Computed values

trigonal Co8H [P-3m1, No. 164] was studied in r2SCAN, where its calculated density equals 8.99 g/cm³, its cohesive energy equals 4.42 eV atom⁻¹ and its density of states at the Fermi energy equals 0.62 per eV per atom. Within r2SCAN, orthorhombic Nb5Ga [Cmmm, No. 65] is found to have a calculated density of 8.46 g/cm³, a decomposition energy ΔE_d (compound minus competing phases) of 38 meV atom⁻¹, a cohesive energy of 5.98 eV atom⁻¹ and a density of states at the Fermi energy of 0.85 per eV per atom. Within r2SCAN, tetragonal In8S [I4/mmm, No. 139] is found to have a calculated density of 6.76 g/cm³, a cohesive energy of 2.52 eV atom⁻¹ and a density of states at the Fermi energy of 0.37 per eV per atom. D019 Ti3Ga was studied in PBEsol, where its calculated density equals 5.63 g/cm³, its decomposition energy ΔE_d (compound minus competing phases) equals -19 meV atom⁻¹ and its density of states at the Fermi energy equals 0.68 per eV per atom. cubic Pr4AsS3 [Pm-3m, No. 221] was studied in r2SCAN, where its calculated density equals 5.99 g/cm³, its decomposition energy ΔE_d (compound minus competing phases) equals 2 meV atom⁻¹ and its density of states at the Fermi energy equals 0.40 per eV per atom. Within r²SCAN+rVV10, AgZn2AlS4 [I-42m] is found to have a calculated density of 4.06 g/cm³, a decomposition energy ΔE_d (compound minus competing phases) of 12 meV atom⁻¹ and a cohesive energy of 3.75 eV atom⁻¹. AuGeTe [P-3m1] was studied in r²SCAN+D4, where its calculated density equals 8.89 g/cm³, its decomposition energy ΔE_d (compound minus competing phases) equals 143 meV atom⁻¹ and its density of states at the Fermi energy equals 0.46 per eV per atom. Ruddlesden-Popper Sr3Fe2O6 was studied in r²SCAN+U, where its calculated density equals 5.14 g/cm³ and its decomposition energy ΔE_d (compound minus competing phases) equals -19 meV atom⁻¹.